Simulation summary

formula; space group; case; functional; remark; result
orthorhombic Cd2SnO4; -; Zn_Sn, 1 in 4; r2SCAN+D3(BJ); -; "net spin magnetic moment per cell 2 μ_B; maximum spin magnetic moment on a single atom 0.285 μ_B"
SrRu2O6; P-31m, no. 162; F_O, 1 in 18; r2SCAN; -; net spin magnetic moment per cell 5 μ_B
hexagonal delafossite ScCuO2; -; Re_Sc, 25% Re; PBEsol; -; "net spin magnetic moment per cell 2 μ_B; maximum spin magnetic moment on a single atom 1.642 μ_B"
scheelite SrWO4; -; Hf_W, 25% Hf; PBEsol; -; net spin magnetic moment per cell 2 μ_B
V2MoCo; Fm-3m, no. 225; Ti_V, 1 in 16; PBEsol; doubtful; net spin magnetic moment per cell 5.782 μ_B
K2Sn2S5; C2/c, no. 15; Cl_S (site 1 of 3), 1 in 20; r2SCAN; -; "net spin magnetic moment per cell 1 μ_B; maximum spin magnetic moment on a single atom 0.109 μ_B"
ilmenite-type MgGeO3; -; Co_Mg, 1 in 8; r2SCAN+rVV10; -; "net spin magnetic moment per cell 3 μ_B; maximum spin magnetic moment on a single atom 2.605 μ_B"
AlSe; P6_3mc, no. 186; Br_Se (site 4 of 4), 1 in 24; r2SCAN+D3(BJ); doubtful; "net spin magnetic moment per cell 0.375 μ_B; maximum spin magnetic moment on a single atom 0.015 μ_B"
Pb2SnSeTe2; P3m1, no. 156; Se_Sn⁰, 24-atom cell; r2SCAN; -; net spin magnetic moment per cell 2 μ_B
AlB3P3As; Pm; neutral As vacancy, 32-atom cell; r2SCAN; -; "net spin magnetic moment per cell 0.926 μ_B; maximum spin magnetic moment on a single atom 0.308 μ_B"
PuOF; P4/nmm, no. 129; P_O, 1 in 8; LDA+U; -; "net spin magnetic moment per cell 39 μ_B; maximum spin magnetic moment on a single atom 4.299 μ_B"
RhTe6Cl3; R-3c, no. 167; S_Cl, 1 in 12; r2SCAN+D3(BJ)-ATM; doubtful; "net spin magnetic moment per cell 0.500 μ_B; maximum spin magnetic moment on a single atom 0.080 μ_B"
Rb2Sb2SSe3; P1; P substituting for Se (site 1 of 3), 1 in 12; PBEsol; -; "net spin magnetic moment per cell 1 μ_B; maximum spin magnetic moment on a single atom 0.248 μ_B"
ferroelectric LiNbO3; -; Sb_Li, 1 in 8; r2SCAN; doubtful: the moment doesn't fit the electron count, so bands are partly filled on this k-mesh; "net spin magnetic moment per cell 0.741 μ_B; maximum spin magnetic moment on a single atom 0.105 μ_B"
MnSe; R-3m, no. 166; v_Mn⁰ (7-fold site), 24-atom cell; HSE06; not the ground state; "net spin magnetic moment per cell 53 μ_B; maximum spin magnetic moment on a single atom 4.521 μ_B"
NbMoCoAl9; P312, no. 149; Nb_Al⁰ (site 1 of 4), 36-atom cell; PBEsol; doubtful; net spin magnetic moment per cell 0.850 μ_B
Ni2InTaO6; R3, no. 146; Se_O (site 1 of 2), 1 in 24; r2SCAN; -; "net spin magnetic moment per cell 0.000 μ_B; maximum spin magnetic moment on a single atom 1.645 μ_B"
HfVF6; Fm-3m; Cr substituting for V, 1 in 4; PBEsol; -; "net spin magnetic moment per cell 13 μ_B; maximum spin magnetic moment on a single atom 3.345 μ_B"
KBa2TlI6; R3, no. 146; v_I⁰ (site 1 of 2), 30-atom cell; r2SCAN; -; "net spin magnetic moment per cell 1 μ_B; maximum spin magnetic moment on a single atom 0.229 μ_B"
LiSr2CuO4; P4/mmm; neutral Cu-on-Li antisite, 32-atom cell; mBJ; doubtful; "net spin magnetic moment per cell 0.000 μ_B; maximum spin magnetic moment on a single atom 0.558 μ_B"
B₂Ba₂O₆Sr; R3̄m; Zn on the B site, substitution level 1/8; MS1; -; "net spin magnetic moment per cell 1 μ_B; maximum spin magnetic moment on a single atom 0.186 μ_B"
InGa3As2Sb2; C2, no. 5; Ti_In, 1 in 4; r2SCAN+rVV10; -; "net spin magnetic moment per cell 1 μ_B; maximum spin magnetic moment on a single atom 0.879 μ_B"
Sr3Bi2; P-3m1; Sn substituting for Bi, 1 in 12; PBEsol; doubtful: the k-mesh, or the interpolation on it, may be too coarse; "net spin magnetic moment per cell 0.222 μ_B; maximum spin magnetic moment on a single atom 0.072 μ_B"
cubic perovskite KUO3; -; Ti_U, 1 in 7; PBEsol+SOC; doubtful: the moment doesn't fit the electron count, so bands are partly filled on this k-mesh; "net spin magnetic moment per cell 3.615 μ_B; maximum spin magnetic moment on a single atom 0.655 μ_B; max. abs. orbital moment on a single atom 0.774 μ_B"
MgAg2SnSe4; I-42m; As substituting for Se, 5% As; PBEsol; -; "net spin magnetic moment per cell 0.980 μ_B; maximum spin magnetic moment on a single atom 0.224 μ_B"
M-type GdTaO4; -; Au_Ta, 1 in 4; PBEsol; -; "net spin magnetic moment per cell 28 μ_B; maximum spin magnetic moment on a single atom 6.856 μ_B"
YCuO3; Pnma, no. 62; O_i⁰, 40-atom cell; DD-RSH-CAM; -; net spin magnetic moment per cell 2 μ_B
Sc3Ga3Al2N8; Cmm2, no. 35; Cd_Al (site 2 of 2), 1 in 4; PBEsol; doubtful; "net spin magnetic moment per cell 0.057 μ_B; maximum spin magnetic moment on a single atom 0.014 μ_B"
2H beta-CuCNS; -; Bi_S, 1 in 8; PBEsol; doubtful; "net spin magnetic moment per cell 0.158 μ_B; maximum spin magnetic moment on a single atom 0.016 μ_B"
Ba3W2O9; R-3m, no. 166; Cs_Ba (site 2 of 2), 1 in 6; vdW-DF2; -; "net spin magnetic moment per cell 1 μ_B; maximum spin magnetic moment on a single atom 0.131 μ_B"
InCrGaF6; C2, no. 5; Ga_i⁰, 27-atom cell; r2SCAN; -; "net spin magnetic moment per cell 11 μ_B; maximum spin magnetic moment on a single atom 3.259 μ_B"
antifluorite Mg2C; -; Mn_Mg, 1 in 32; PBEsol; -; "net spin magnetic moment per cell 5 μ_B; maximum spin magnetic moment on a single atom 3.696 μ_B"